cubic boron monoarsenide (#216), H at an interstitial site adjacent to Si replacing As, charge 0, Cs symmetry, local vibrational mode: the 2nd highest of 9 | RPBE at r²SCAN's lattice | harmonic wavenumber (64-site cell, one k-point): 1149 cm-1
alpha-aluminium oxide, Au at an interstitial site, most favourable atomic arrangement for each defect charge | HSE06 (remark: a doubtful state; not checked against measurements) | transition level above valence band (+1/-1): 5.77 eV | pressure coefficient of the transition level's height above the valence band (+1/-1): 7 meV/GPa | pressure coefficient of the transition level's depth below the conduction band (+1/-1): 44 meV/GPa
amorphous phase of In-Ga-Zn-O with 1:2:1 cation stoichiometry, O atom (bonded to 1 In and 2 Ga; 3.68 Å from the defect) at an O vacancy with one H 2.4 Å away (charge -1; as H on metal; the missing O was bonded to 3 Ga; the metals nearest to the vacant site are Ga at 1.4 Å, Zn at 2.0 Å, Ga at 2.3 Å, Zn at 3.0 Å and Ga at 3.2 Å) | r2SCAN (remark: such values missed their lab check; a learned potential made the glass; metals trap two of the electrons, and in HSE06 such forms are almost never as stable as charge +1) | quadrupole coupling C_Q of ¹⁷O: 5.64 MHz | field-gradient asymmetry η: 0.53
the reaction Ru(PhEt)(chd)* + O* → Ru(PhEt)* + cyclo[CH(O)CH2CH2CHCHCH]* on Ru(10-11), PhEt: ethylbenzene, chd: 1,3-cyclohexadiene | harmonic transition-state theory on optB88-vdW//rev-vdW-DF2 (remark: the same calculation in rev-vdW-DF2 missed its lab check on barriers; an adsorbed state has a lower form, perhaps behind a barrier; a lower path, on which other bonds change too, may exist; the path's real top is probably higher; only an estimate, as no saddle converged) | log10 of the forward rate constant in s⁻¹ (200 °C, per site at unit coverages): -33.5 | log10 of the forward rate constant in s⁻¹ (300 °C, per site at unit coverages): -25.3 | log10 of the forward rate constant in s⁻¹ (400 °C, per site at unit coverages): -19.5
gaseous InMe2(iPr-amd)⁺, doublet, cation of: (N,N'-diisopropylacetamidinato)dimethylindium | ωB97X-D3(BJ) | zero-point energy: 8.614 eV
Re_i in amorphous W₆₄B₂₀N₁₆, largest interstitial voids as initial sites, relaxed, arithmetic mean over sites | r2SCAN (remark: not checked against measurements; a learned potential made the glass) | solution energy (against bulk Re): 0.78 eV
hydroxylated monoclinic (1̄11) HfO₂ with surface densities of 2.3 × 10¹⁴ cm⁻² terminal OH, 2.3 × 10¹⁴ cm⁻² bridging OH and 2.3 × 10¹⁴ cm⁻² H₂O, surface O atom (bonded to 2 H and Hf; donating an H bond to O; 0.3 Å above the adsorbate-free surface's top heavy atom; one of 2 alike) beside intact adsorbed hexafluoroacetylacetone (enol), adsorbed at an areal density of 0.76/nm² | HSE06 ΔSCF on r²SCAN+rVV10 geometries (remark: its lab check passed, but had no case like this; at best metastable, as a reacted form is lower; a bond of the surface opens) | core-level O 1s binding energy (from the vacuum level of the adsorbate-free surface, calibrated to one measured line): 538.19 eV | core-level O 1s binding-energy shift (relative to the substrate's own line): 3.47 eV
initially bare Rh(111), after adsorbing 4.0 N per nm², removal of one surface atom as Rh(g), 0.75 nm² cell | rev-vdW-DF2//r²SCAN+rVV10 (remark: not checked against measurements; an upper bound; its electronic state is in doubt; r2SCAN+rVV10's magnetism here may be an artefact) | removal energy (at the easiest site found, with any ligands taken from the surface): 7.07 eV